Computed values

[transition-state theory on optB88-vdW//r²SCAN+rVV10] bare (111) face of copper, HfCl4 adsorbed, 0.88 nm² periodic slab, gas held at 10 Pa (remark: not checked against measurements): log10 of the equilibrium fractional coverage by the intact molecule at 250 °C, ignoring reactions = -5.9
[DFT (r2SCAN)] amorphous InGaZnO4 (cooled at 3 K/ps), O atom (neighbours Ga at 1.88 Å (which has 4 O), Ga at 2.00 Å (3 O), Zn at 2.08 Å (4 O), Zn at 2.30 Å (4 O); 2.47 Å from the defect) at an O vacancy (charge 0; the missing O was bonded to 2 Ga and 2 Zn; nearest metals Ga at 1.5 Å, Zn at 1.8 Å, Zn at 1.9 Å, Ga at 2.4 Å and Zn at 3.5 Å) (remark: such values missed their lab check; a learned potential made the glass; the sign means little, as η is near 1): nuclear quadrupole coupling constant C_Q of ¹⁷O = 1.93 MHz, electric-field-gradient (EFG) asymmetry η = 0.98
[RPBE//rev-vdW-DF2] CH3C(O)NCH2 + O → CH3C(O)NCH + OH reaction with all species adsorbed on Ir(111): activation barrier with respect to the separately adsorbed reactants = 1.37 eV
[optB88-vdW//rev-vdW-DF2] reaction CN* → C* + N* on N-terminated ε-TaN(10-11) (remark: the same calculation in rev-vdW-DF2 missed its lab check): forward activation barrier from the adsorbed reactant = 2.18 eV
[LAK on r²SCAN geometries] am-Ga2O3, O atom (bonded to 3 Ga; 3.62 Å from the defect) at interstitial H (charge -1; as a hydroxyl; nearest metals Ga at 2.4 Å, Ga at 2.5 Å, Ga at 2.5 Å, Ga at 2.6 Å and Ga at 2.9 Å) (remark: such values missed their lab check; a learned potential made the glass; metals trap two of the electrons, and in HSE06 such forms are almost never as stable as charge +1): nuclear quadrupole coupling constant C_Q of ¹⁷O = 5.68 MHz
[RPBE//r²SCAN+rVV10] Pt(111) + 30.0 H/nm² (adsorbed on the bare surface), cell area 0.80 nm² (remark: a rebuilt layer, which a real surface needn't reach; r2SCAN+rVV10 missed its lab check on level shifts; r2SCAN+rVV10's magnetism here may be an artefact): electronic work function = 4.88 eV, work function change relative to the unmodified surface = -0.62 eV
[r²SCAN+rVV10] single Sb adatom on a free-standing pristine 1T-ZrS2 monolayer, transition state for permeation through the layer: distance from the sheet's mid-plane = 0.66 Å, Bader charge on the Sb atom = 0.28 e, Sb magnetic moment (Hirshfeld) = 0.18 μB, net spin magnetization = 1 μB, shortest Sb–S distance d_min = 2.45 Å, shortest Sb–Zr distance d_min = 2.73 Å
[RPBE-D3//r²SCAN+rVV10] HfI4 adsorbed on the (0001) face of β-Si3N4 carrying 6.0 × 10¹⁴ cm⁻² NH2 and 6.0 × 10¹⁴ cm⁻² NH, molecular adsorption, coverage 0.67 nm⁻² (remark: not checked against measurements): adsorption energy E_ads (negative = exothermic) = -1.12 eV
[r²SCAN+rVV10] bare (110) face of tungsten, inhibitor layer of butanethiol (bound by BuSH → C4H9* + S* + ½ H2), 1.48 nm² supercell, coverage of 0.7 molecules/nm² (remark: the first product reacted further; this form may be reached only by further steps): fractional surface coverage by the molecules' van der Waals spheres = 0.23, maximum gap diameter, d_max = 8.3 Å, mean molecular height above the surface, measured to the topmost atom = 5.1 Å
[binary-encounter-Bethe (BEB) theory on Hartree-Fock orbitals with an ωB97M-V threshold] gaseous GeHBr3, name: tribromogermane (remark: not checked against measurements): total EI cross section (100 eV) = 13.7 Å², total EI cross section (200 eV) = 10.2 Å², total EI cross section (500 eV) = 5.70 Å², total EI cross section (1000 eV) = 3.38 Å²
[DFT (r2SCAN)] AlN (#186), Ga on Al's site at the threading mixed (a+c) dislocation, b = (1/3)⟨11-23⟩, u = [0001], gliding on (1-100), lowest-energy core of those found, linear defect density 1/(10.0 Å): nearest-neighbour distance of Ga in the bulk, charge state 0 = 1.94 Å, Löwdin charge of Ga in the bulk, charge state 0 = 0.85 e, ΔV_rel (bulk, q = 0) = 1.9 Å^3
[DD-PBE0] N occupying the oxygen site in a-In2O3 (remark: a learned potential made the glass; not checked against measurements, and a related check on crystals missed; the sites that gave a value needn't be typical): standard deviation σ of the site-resolved reaction energies for filling oxygen vacancies of charge 0 from ½N2 to give defects of charge -1 with the Fermi level at the bottom of the conduction band = 0.36 eV, standard deviation σ of the site-resolved reaction energies for filling oxygen vacancies of charge +2 from ½N2 to give defects of charge -1 with the Fermi level at the bottom of the conduction band = 0.76 eV